compound & system & theory & remark & result \\
\hline
perovskite-phase BaTiO₃ with 2 indium substituted for titanium and 1 oxygen vacancy for every 8 formula units & lowest arrangement found, stress-free, space group P1, pseudocubic axes a ≤ b ≤ c, single domain at 0 K and fixed strain & LDA & the same calculation in r2SCAN+rVV10 missed its lab check; seems to include a switch that may be irreversible; the cell is polar, so this may be a frozen ferroelectric's response & permittivity between fields of ±1 MV/cm (along c) 94.7; polarization induced by 1 MV/cm (along c, in the stiffer sense) 2.95 μC/cm²; energy density stored at 1 MV/cm (along c, in the stiffer sense) 1.40 J/cm³; polarization induced by 1 MV/cm (along c, in the softer sense) 13.63 μC/cm²; energy density stored at 1 MV/cm (along c, in the softer sense) 1.43 J/cm³ \\
(In, Nb) co-doped SrZrO₃ perovskite (1 In and 1 Nb on Zr sites per 8 f.u.) & lowest arrangement found, stress-free, space group P-1, pseudocubic axes a ≤ b ≤ c, single domain at 0 K and fixed strain & LDA & not checked against measurements & permittivity between fields of ±1 MV/cm (along a) 39.5; polarization induced by 1 MV/cm (along a) 3.41 μC/cm²; energy density stored at 1 MV/cm (along a) 1.71 J/cm³ \\